Simulation summary

Zn₃AuMg₄ (space group R3̄m), (101̄0) slab, 6.6 Å thick film / PBEsol / surface energy: 1.0 J/m2
Al₂C (space group P3̄m1), (112̄0) slab, 4.6 Å thick film / PBEsol / density of states within about 0.2 eV of the Fermi level: 0.431 states/eV per atom
ordered PbS₀.₅Se₀.₅ (space group Fmmm) / BEEF-vdW (remark: doubtful) / electron effective mass: 0.15 m_e
CoC4N2H8O4 (space group C2/m), sheet, 2 layers / r²SCAN+D3(BJ) / largest spin moment on one atom: 2.647 μB
In₅N₂As₂Sb (space group Cm), (010) slab, 8.0 Å thick film / HSE06 / calculated smallest direct gap: 1.155 eV
Sn₃PtSr₃ (space group P1̄), substitutional aluminum impurity at the tin site (next to 1 Pt and 1 Sn), 1 out of 12 / HSE06 / substitution energy: 0.9 eV
MoNb₂Ti (space group Fm3̄m), (110) slab, 4.5 Å thick film / HSE06 / work function: 4.4 eV
TiNi4 (space group I4/m), (110) surface, 7.9 Å film / PBEsol / surface energy: 2.8 J/m2
Sc₄GaC₂Bi (space group P6̄m2), neutral bismuth monovacancy, 32-atom supercell, elemental reference states / r²SCAN+SOC / formation energy: 1.1 eV
Ag2IrBr6 (space group R-3) / r²SCAN+D3(BJ)-ATM / density of states within about 0.4 eV of the Fermi level: 0.804 states/eV per atom
Mn₂Se₃ (space group R3̄) / PBEsol / volume: 18 Å³/atom
NiMoTi₄ (space group P4/mmm) / SevenNet-0 (machine-learned potential) (remark: without LO-TO splitting) / highest zone-center phonon: 259 cm-1
Mn2IrCo2PdGa2 (space group P-4m2) / PBEsol / calculated band gap: 0.0 eV
In₃Ru₂Sc₃ (space group P31m), neutral antisite ruthenium on the scandium sublattice, 24-atom supercell, elemental reference states / r2SCAN / formation energy: 2.0 eV
CrNa₂F₄ (space group P2₁/c) / HSE06 / shortest distance between two atoms: 1.978 Å
HgNa₂Se₂ (space group I4/mmm), neutral mercury monovacancy, 25-atom supercell, elemental reference states / MACE-MPA-0 (machine-learned potential) / formation energy: 1.9 eV